Calculated properties

ωB97M(2)//PBE0-D3(BJ) predicts that the gas-phase reaction CH3CH(CH3)NC(CH3)NC(CH3)CH3 → CH3C(CH3)NC(CH3)NH + CH3CHCH2 (remark: not checked against measurements) has a reaction enthalpy at 298 K of 85.6 kJ/mol.